We ran HSE06 on r2SCAN geometries on an O atom (bonded to 3 In and 1 Zn; 3.32 Å from the defect) at interstitial H (charge -1; as H on metal; nearest metals In at 1.9 Å, Zn at 1.9 Å, Zn at 2.4 Å, In at 2.5 Å and Ga at 3.2 Å) in amorphous In-Ga-Zn oxide (In:Ga:Zn = 5:1:6) (remark: such values missed their lab check; a learned potential made the glass; usually not the lowest form at this charge) and found that its nuclear quadrupole coupling constant C_Q of ¹⁷O is 1.70 MHz.
We ran r²SCAN on an O atom (bonded to 2 In and 2 Zn; 3.15 Å from the defect) at an O vacancy (charge +2; the missing O was bonded to 3 In and 1 Zn; nearest metals Zn at 2.1 Å, In at 2.4 Å, In at 2.6 Å, In at 2.7 Å and Zn at 2.8 Å) in amorphous In-Zn oxide (In:Zn = 1:1) (remark: such values missed their lab check; a learned potential made the glass) and found that its nuclear quadrupole coupling constant C_Q of ¹⁷O is -1.91 MHz and its EFG tensor asymmetry is 0.67.
When an O atom (bonded to 2 In and 2 Zn; 2.91 Å from the defect) at an O vacancy (charge 0; the missing O was bonded to 1 In, 1 Ga and 2 Zn; nearest metals Ga at 1.6 Å, Zn at 1.7 Å, In at 2.4 Å, Zn at 2.6 Å and Zn at 3.3 Å) in a-In–Ga–Zn–O with cation ratio In:Ga:Zn = 1:1:4 is calculated with r²SCAN (remark: such values missed their lab check; a learned potential made the glass), the nuclear quadrupole coupling constant C_Q of ¹⁷O is 3.43 MHz and the EFG tensor asymmetry is 0.77.
When an O atom (bonded to 3 In and 1 Ga; to 2 In and 1 Ga without the defect; 2.46 Å from the defect) at an O vacancy holding one H (charge -1; as H on metal; the missing O was bonded to 2 In and 1 Ga; nearest metals Ga at 1.5 Å, In at 1.8 Å, In at 2.3 Å, Zn at 3.1 Å and Zn at 3.2 Å) in amorphous InGaZnO4 quenched at 3 K/ps is calculated with r²SCAN (remark: such values missed their lab check; a learned potential made the glass; it may ionize in a larger cell; metals trap two of the electrons, and in HSE06 such forms are almost never as stable as charge +1), the nuclear quadrupole coupling constant C_Q of ¹⁷O is 3.71 MHz and the EFG tensor asymmetry is 0.83.
When an O atom (bonded to 2 In and 1 Ga; 3.74 Å from the defect) at an O vacancy holding one H (charge -1; as H on metal; the missing O was bonded to 2 In and 1 Ga; nearest metals Ga at 1.5 Å, In at 2.0 Å, In at 2.4 Å, Ga at 3.0 Å and Ga at 3.4 Å) in amorphous oxide of In and Ga in the atomic ratio 1:2 is calculated with LAK on r2SCAN geometries (remark: such values missed their lab check; a learned potential made the glass; metals trap two of the electrons, and in HSE06 such forms are almost never as stable as charge +1), the nuclear quadrupole coupling constant C_Q of ¹⁷O is 3.42 MHz.
We ran HSE06 on r2SCAN geometries on an O atom (bonded to 1 In, 1 Ga and 1 Zn; to 1 In, 2 Ga and 1 Zn without the defect; 2.71 Å from the defect) at an O vacancy holding one H (charge +1; as H on metal; the missing O was bonded to 1 In, 1 Ga and 1 Zn; nearest metals Zn at 1.7 Å, In at 2.1 Å, Ga at 2.5 Å, Ga at 3.0 Å and Zn at 3.6 Å) in amorphous In-Ga-Zn oxide (In:Ga:Zn = 2:1:1) (remark: such values missed their lab check; a learned potential made the glass; includes a lasting rearrangement of the glass) and found that its nuclear quadrupole coupling constant C_Q of ¹⁷O is 6.01 MHz.
We ran r²SCAN on an O atom (bonded to 4 In; 2.65 Å from the defect) at interstitial H (charge -1; as H on metal; nearest metals In at 1.8 Å, In at 2.0 Å, Ga at 3.2 Å, In at 3.3 Å and Zn at 3.5 Å) in a-In–Ga–Zn–O with cation ratio In:Ga:Zn = 10:1:1 (remark: such values missed their lab check; a learned potential made the glass; usually not the lowest form at this charge) and found that its nuclear quadrupole coupling constant C_Q of ¹⁷O is 3.27 MHz and its EFG tensor asymmetry is 0.37.
We ran HSE06 on r2SCAN geometries on an O atom (bonded to 1 In, 1 Ga and 2 Zn; 3.25 Å from the defect) at an O vacancy (charge +2; the missing O was bonded to 1 Ga and 2 Zn; nearest metals Zn at 2.4 Å, Zn at 2.5 Å, Ga at 3.0 Å, Zn at 3.6 Å and Zn at 3.6 Å) in a-In–Ga–Zn–O with cation ratio In:Ga:Zn = 1:1:2 (remark: such values missed their lab check; a learned potential made the glass) and found that its nuclear quadrupole coupling constant C_Q of ¹⁷O is -3.26 MHz.
We ran HSE06 on r2SCAN geometries on an O atom (bonded to 1 In, 1 Ga and 1 Zn; 3.40 Å from the defect) at interstitial H (charge -1; as a hydroxyl; nearest metals Ga at 2.6 Å, In at 2.7 Å, In at 2.8 Å, In at 2.9 Å and Zn at 2.9 Å) in a-In–Ga–Zn–O with cation ratio In:Ga:Zn = 1:4:1 (remark: such values missed their lab check; a learned potential made the glass; metals trap two of the electrons, and in HSE06 such forms are almost never as stable as charge +1; includes a lasting rearrangement of the glass) and found that its nuclear quadrupole coupling constant C_Q of ¹⁷O is 2.62 MHz.
We ran HSE06 on r2SCAN geometries on an O atom (bonded to 1 In, 2 Ga and 1 Zn at 1.86 to 2.17 Å) in amorphous In-Ga-Zn oxide (In:Ga:Zn = 4:2:3) (defect-free, quenched sample 1) (remark: such values missed their lab check; a learned potential made the glass) and found that its nuclear quadrupole coupling constant C_Q of ¹⁷O is 3.08 MHz.
We ran HSE06 on r2SCAN geometries on an O atom (of a hydroxyl; neighbours Ga at 1.88 Å (which has 4 O), Ga at 1.96 Å (4 O); H at 0.991 Å; 0.99 Å from the defect) at interstitial H (charge +1; as a hydroxyl; nearest metals Ga at 2.4 Å, Ga at 2.4 Å, In at 2.9 Å, In at 3.1 Å and Ga at 3.1 Å) in a-In–Ga–Zn–O with cation ratio In:Ga:Zn = 2:2:1 (remark: such values missed their lab check; a learned potential made the glass) and found that its nuclear quadrupole coupling constant C_Q of ¹⁷O is 6.87 MHz and its EFG tensor asymmetry is 0.66.
We ran HSE06 on r2SCAN geometries on an O atom (bonded to 4 In at 2.06 to 2.28 Å) in amorphous-phase In2O3 (melt-quench model no. 4, without defects) (remark: such values missed their lab check; a learned potential made the glass) and found that its nuclear quadrupole coupling constant C_Q of ¹⁷O is -2.69 MHz.
When an O atom (bonded to 3 Ga; 3.04 Å from the defect) at an O vacancy holding two H (charge +2; as one H on metal and a hydroxyl; the missing O was bonded to 3 Ga; nearest metals Ga at 1.8 Å, Ga at 1.8 Å, Ga at 2.6 Å, Ga at 3.1 Å and Ga at 3.5 Å) in amorphous-phase Ga2O3 is calculated with LAK on r2SCAN geometries (remark: such values missed their lab check; a learned potential made the glass), the nuclear quadrupole coupling constant C_Q of ¹⁷O is 5.86 MHz.
When an O atom (bonded to 1 In, 1 Ga and 1 Zn; 2.57 Å from the defect) at an O vacancy holding two H (charge 0; as two H on metals; the missing O was bonded to 1 In, 2 Ga and 1 Zn; nearest metals Ga at 1.8 Å, Ga at 2.1 Å, In at 2.1 Å, Zn at 2.6 Å and Zn at 3.6 Å) in amorphous In-Ga-Zn oxide (In:Ga:Zn = 1:2:1) is calculated with r²SCAN (remark: such values missed their lab check; a learned potential made the glass), the nuclear quadrupole coupling constant C_Q of ¹⁷O is 4.62 MHz and the EFG tensor asymmetry is 0.34.
When an O atom (bonded to 4 In; 1.81 Å from the defect) at an O vacancy holding one H (charge -1; as H on metal; the missing O was bonded to 4 In; nearest metals Ga at 1.7 Å, In at 1.7 Å, In at 1.8 Å, In at 3.2 Å and Zn at 3.6 Å) in amorphous In-Ga-Zn oxide (In:Ga:Zn = 4:1:1) is calculated with r²SCAN (remark: such values missed their lab check; a learned potential made the glass; it may ionize in a larger cell; metals trap two of the electrons, and in HSE06 such forms are almost never as stable as charge +1), the nuclear quadrupole coupling constant C_Q of ¹⁷O is -3.04 MHz and the EFG tensor asymmetry is 0.63.
When an O atom (bonded to 2 Ga and 2 Zn; 3.30 Å from the defect) at an O vacancy (charge 0; the missing O was bonded to 1 Ga and 2 Zn; nearest metals Zn at 1.6 Å, Ga at 1.6 Å, Zn at 2.2 Å, Zn at 2.6 Å and Ga at 3.3 Å) in amorphous In-Ga-Zn oxide (In:Ga:Zn = 1:3:6) is calculated with LAK on r2SCAN geometries (remark: such values missed their lab check; a learned potential made the glass; the sign means little, as η is near 1), the nuclear quadrupole coupling constant C_Q of ¹⁷O is -2.81 MHz.
We ran LAK on r2SCAN geometries on an O atom (neighbours Ga at 1.88 Å (which has 4 O), Ga at 1.94 Å (5 O), In at 2.12 Å (5 O); 2.93 Å from the defect) at an O vacancy (charge 0; the missing O was bonded to 3 In and 1 Ga; nearest metals Ga at 1.6 Å, In at 1.9 Å, In at 2.4 Å, In at 2.5 Å and In at 3.7 Å) in amorphous oxide of In and Ga in the atomic ratio 3:1 (remark: such values missed their lab check; a learned potential made the glass) and found that its nuclear quadrupole coupling constant C_Q of ¹⁷O is 6.16 MHz and its EFG tensor asymmetry is 0.40.
When an O atom (bonded to 2 In and 1 Zn at 1.93 to 2.09 Å) in a-In–Ga–Zn–O with cation ratio In:Ga:Zn = 3:1:2 (melt-quench model no. 2, without defects) is calculated with LAK on r2SCAN geometries (remark: such values missed their lab check; a learned potential made the glass), the nuclear quadrupole coupling constant C_Q of ¹⁷O is 4.76 MHz.
When an O atom (bonded to 4 In at 2.15 to 2.28 Å) in a-In–Ga–Zn–O with cation ratio In:Ga:Zn = 5:1:3 (melt-quench model no. 3, without defects) is calculated with HSE06 on r2SCAN geometries (remark: such values missed their lab check; a learned potential made the glass), the nuclear quadrupole coupling constant C_Q of ¹⁷O is 0.84 MHz.
We ran HSE06 on r2SCAN geometries on an O atom (bonded to 1 In and 2 Ga; 3.66 Å from the defect) at interstitial H (charge +1; as a hydroxyl; nearest metals Ga at 2.4 Å, In at 2.6 Å, In at 2.9 Å, Zn at 3.0 Å and Ga at 3.1 Å) in a-In–Ga–Zn–O with cation ratio In:Ga:Zn = 2:3:1 (remark: such values missed their lab check; a learned potential made the glass; includes a lasting rearrangement of the glass) and found that its nuclear quadrupole coupling constant C_Q of ¹⁷O is 5.55 MHz.